Task: estimate the PBEsol on HSE06 geometries result for the nitrogen-yttrium pair (NO–YZr) in monoclinic zirconium(IV) oxide (charge +3, spin 1/2, on the O site with 3 Zr at a mean 2.09 Å, about C1 symmetry, nucleus: Zr with 7 O at 2.02 to 2.31 Å and 1 N at 2.62 Å, 2.62 Å from the atom with the most spin).
Answer: C_Q(⁹¹Zr) 49.6 MHz and N↑ − N↓ in the atom's Voronoi cell 0.004 electrons

Q: What does B2GP-PLYP-D3(BJ)//ωB97X-D3(BJ) give for the gas-phase dissociative electron attachment e⁻ + Fe(CO)3(thf) → Fe(CO)2(thf)⁻ + CO (thf: tetrahydrofuran) (remark: not checked against measurements; spin-contaminated; a ground state's spin is unsure)?
A: The 0 K thermochemical limit for the reaction is 1.90 eV.

Task: estimate the r2SCAN result for the carbon-zinc pair (CSi–ZnSi) in diamond cubic elemental silicon (Fd-3m) (global-minimum configuration found for each charge state).
Answer: relaxation volume (charge state -1, electron reservoir at the VBM) -22.6 Å^3, V_rel (q = -1, E_F = CBM) -19.7 Å^3, minimum dE_f/dε over defect orientations for biaxial tensile strain in the (001) plane, q = -1, E_F at the VBM 134 meV/%, maximum dE_f/dε over defect orientations for biaxial tensile strain in the (001) plane, q = -1, E_F at the VBM 192 meV/%, minimum ∂E_form/∂ε over orientations, uniaxial tension along [110] with lateral relaxation, charge state -1, Fermi level at E_v 55 meV/% and maximum strain derivative of the defect formation energy over orientations, uniaxial tension along [110], charge state -1, Fermi level at the VBM 125 meV/%

Task: estimate the HSE06 result for a substitutional tantalum impurity at the zinc site (TaZn) in Zn4SeS3 (P-43m) (ordered alloy).
Answer: d_min(Ta–S), q = +3 2.30 Å, displacement of Ta from the lattice site in charge state +3 0.01 Å, d_min(Ta–S), q = +1 2.40 Å, displacement of Ta from the lattice site in charge state +1 0.04 Å, d_min(Ta–S), q = 0 2.35 Å and displacement of Ta from the lattice site in charge state 0 0.42 Å

Task: estimate the r2SCAN result for an O atom (bonded to 2 In and 1 Zn; 3.44 Å from the defect) at interstitial H (charge -1; as a hydroxyl; nearest metals Zn at 2.2 Å, In at 2.4 Å, In at 2.5 Å, In at 2.7 Å and In at 3.1 Å) in a-InZnO (In:Zn = 5:1) (remark: such values missed their lab check; a learned potential made the glass; the structure isn't a minimum in HSE06; it may ionize in a larger cell; metals trap two of the electrons, and in HSE06 such forms are almost never as stable as charge +1; includes a lasting rearrangement of the glass).
Answer: ¹⁷O quadrupolar coupling constant C_Q 5.42 MHz and EFG asymmetry parameter η 0.25

Task: estimate the HSE06 result for the gold interstitial (Au_i) in zinc-blende GeSi (ordered host, defect in charge state +1) (remark: rough, as an atom is too loosely held to be harmonic).
Answer: Au–Si bond-stretching stiffness for each of the 3 Si atoms closest to Au 5.5 eV/Å² and Au–Ge bond-stretching stiffness for each of the 3 Ge atoms closest to Au 5.6 eV/Å²

Q: What does TASK give for a Ge vacancy near the SiO2/Si0.5Ge0.5(001) interface (Si0.5Ge0.5 strained to Si) (distance into Si0.5Ge0.5 from interface 2: 9.0 Å, first coordination shell of 2 Ge and 2 Si) (remark: one site in one model; a nearby site is lower; a lower state of another sort isn't counted; not converged with the cell's size; the same calculation in HSE06 missed its lab check)?
A: The effective correlation energy U_eff at charge state 0 is 0.50 eV and the effective correlation energy U_eff at charge state -1 is 0.11 eV.

Task: estimate the r2SCAN+rVV10 result for O2 adsorbed on α-cristobalite SiO2(101) with 4.9 NH2 per nm² (coverage 0.61 per nm², intact) (remark: not checked against measurements; the surface is metastable, as it has a lower form).
Answer: adsorption energy, negative when adsorption is favourable -0.17 eV

Task: estimate the PBEsol ΔSCF on r2SCAN+rVV10 geometries result for a surface Hf atom (bonded to 6 O, and to O of the adsorbate; 2.0 Å below the adsorbate-free surface's top heavy atom) beside intact adsorbed acetylacetone (enol) on hydroxylated monoclinic HfO2(-111), with 2.3 terminal OH, 2.3 bridging OH and 2.3 H2O per nm² (coverage 0.76 per nm²) (remark: its lab check passed, but had no case like this; at best metastable, as a reacted form is lower; less sure for a transition metal in a compound).
Answer: Hf 4f7/2 BE shift from the substrate signal 0.26 eV

Task: estimate the DD-PBE0 on HSE06 geometries result for the hydrogen-hydrogen pair (H_i–H_i) in cubic yttrium sesquioxide (Ia-3) (q = +1, S = 1/2, approximately C1 symmetry) (remark: this charge is never the stable one).
Answer: combined contribution of all hydrogen atoms to the net spin magnetisation 0.61 electrons, combined contribution of all oxygen atoms to the net spin magnetisation 0.39 electrons and combined contribution of all yttrium atoms to the net spin magnetisation 0.00 electrons

Q: What does r2SCAN-D4//ωB97X-D3(BJ) give for the gas-phase dissociative electron attachment e⁻ + Mg(EtCp)(NH2) → Mg(EtCp)⁻ + NH2 (remark: not checked against measurements)?
A: The 0 K thermochemical limit for the reaction is 2.48 eV.

Task: estimate the rev-vdW-DF2 on r2SCAN+rVV10 geometries result for isolated Cs atom on free-standing monolayer 1H-MoS2 containing a tilt grain boundary of misorientation angle 21.8° made of 5- and 7-membered rings with S-S homoelemental bonds (remark: not checked against measurements).
Answer: energy barrier for passing through the monolayer from the landing site 9.44 eV

Q: What does HSE06 give for a substitutional gold impurity at the hafnium site (AuHf) in HfZrO4 (hafnium zirconate) (P21) (ordered alloy)?
A: The zero-phonon line energy E_ZPL for capture of a hole by the defect with charge -2 is 2.98 eV, the E_rel (h⁺ capture at q = -2) is 1.21 eV, the mean energy of the phonons coupled to hole capture by a centre of charge -2 is 63 meV, the lower bound on the electron–phonon coupling strength (Huang–Rhys S) for hole capture at defect charge -2 is 19.3, the classical activation barrier to radiationless hole capture at a centre of charge -2 is 0.64 eV and the PL peak position for radiative hole capture by the -2 charge state is 1.77 eV.

Task: estimate the ωB97M-V//r2SCAN+rVV10 result for ZrCl4 adsorbed on bare GaP(110) (coverage 0.80 per nm², intact) (remark: the same calculation in r2SCAN+rVV10 missed its lab check).
Answer: adsorption energy, negative when adsorption is favourable -1.58 eV

Task: estimate the transition-state theory on rev-vdW-DF2//r2SCAN+rVV10 result for the etch step CH3F(g) → CH3 (on 3 Ta) + F (on 3 Ta) (CH3F breaking its C-F bond) on bare θ-TaN(0001), ending in Ta (0.89 nm² cell) (remark: not checked against measurements; a structure isn't fully relaxed; its electronic state is in doubt; the surface is metastable, as it has a lower form).
Answer: log10 of the reaction rate per free site (s⁻¹) from the gas at 1 Torr and 25 °C 0.7, log10 of the reaction rate per free site (s⁻¹) from the gas at 1 Torr and 250 °C 1.9, log10 of the reaction rate per free site (s⁻¹) from the gas at 1 Torr and 600 °C 2.8, log10 k (k in s⁻¹) at 25 °C, starting from the adsorbed state 5.3, log10 k (k in s⁻¹) at 250 °C, starting from the adsorbed state 8.8 and log10 k (k in s⁻¹) at 600 °C, starting from the adsorbed state 10.8

Task: estimate the r2SCAN+rVV10 result for the band of the scissor of CH2 bonded to C and Ir (mixed with the antisymmetric deformation of CH3 bonded to C; one mode per cell) at the reacting site before the step Et* + H* → C2H6 (earlier: C2H6 dissociates at a bond to H) on adsorbate-free Ir(111) (cell covering 1.0 square nanometres) (remark: not checked against measurements).
Answer: IR intensity per cell with the field normal to the surface 0.0 km/mol